DFT results

Crystal	Symmetry	Theory	Remark	Result
BaNiCuSb2	I-4m2	r2SCAN meta-GGA	-	Ba 5p orbital occupancy per atom 6.0; DOS-weighted average of E − EF over occupied Ba 5p states -13.68 eV; Ni 3d orbital occupancy per atom 9.0; DOS-weighted average of E − EF over occupied Ni 3d states -1.58 eV; Cu 3d orbital occupancy per atom 9.8; DOS-weighted average of E − EF over occupied Cu 3d states -3.34 eV
Ba3Si5	Cmcm	r2SCAN meta-GGA	metallic, and in good metals electrons carry most of the heat	bulk modulus divided by modulus of rigidity 1.55; longitudinal sound velocity 4.33 km/s; vt 2.55 km/s; average elastic wave velocity vm 2.83 km/s; Debye temp. 277 K; minimum phonon thermal conductivity 0.57 W m⁻¹ K⁻¹
IrLa2Cl	R-3m	r2SCAN+rVV10	-	average Bader charge of La 1.46 e; average Bader charge of Ir -2.03 e; average Bader charge of Cl -0.88 e
Sn2In4Ba	Cmmm	r2SCAN meta-GGA	-	NN Sn–Sn separation 2.90 Å; In–Sn nearest-neighbor distance 3.08 Å; Ba–Sn nearest-neighbor distance 3.85 Å
PuOTe	P4/nmm	r2SCAN meta-GGA	-	DOS at the Fermi level (SOC included) 0.46 per eV per atom
TaRuO4	I41md	r2SCAN meta-GGA	-	saturation magnetization 0.17 T; spin polarization P at the Fermi energy -100 %
PuTbK2Te4	P2/m	HSE06 hybrid DFT	4f levels left out	calculated Eg 1.89 eV
SnGe2Se3	P3m1	r2SCAN+rVV10 shifted to the HSE06 gap	-	calculated blueshift of the absorption onset from the bandgap 0.01 eV; E_onset (direct absorption, α = 10/μm) 1.07 eV; α_dir(589 nm) 59 per μm; ideal solar cell efficiency η (thickness L = 0.5 μm, direct absorption) 13.7 %
KH3F4	R-3c	r2SCAN meta-GGA	-	⟨V_Bader⟩(K) 19.3 Å3; ⟨V_Bader⟩(H) 0.9 Å3; ⟨V_Bader⟩(F) 17.5 Å3
HoCs6S4	P63mc	r2SCAN+rVV10	-	cell volume per atom 40.6 Å3/atom
TiSiTe3	R-3	r2SCAN+rVV10	-	largest local spin moment inside an integration sphere 0.82 μ_B
TlLiNaBr3	P21/m	r2SCAN+rVV10	-	⟨V_Bader⟩(Na) 9.5 Å3; ⟨V_Bader⟩(Li) 3.7 Å3; ⟨V_Bader⟩(Tl) 32.1 Å3; ⟨V_Bader⟩(Br) 41.0 Å3
PdTeI2	P-1	r2SCAN+rVV10	-	effective hole mass along a direction tilted 22° from the normal to the b–c plane 0.48 mₑ; hole effective mass mh* at 23° from the b* axis 1.2 mₑ; mh* (14° from c) 1.8 mₑ
CdBrCl	P3m1	r2SCAN+rVV10	-	splitting of the top two valence bands 0.00 eV
V3Zn2O8	P63mc	r2SCAN + spin-orbit coupling	-	V orbital magnetic moment (spin quantization axis along c) -0.011 μ_B; orbital contribution to the V magnetic moment with spins oriented along the a axis -0.021 μ_B
Ga2SnO4	Ama2	r2SCAN + spin-orbit coupling	-	SOC-induced valence-band spin splitting 0.00 meV; conduction-band spin splitting 0.00 meV; spin-splitting coefficient α for conduction electrons 0.05 eV Å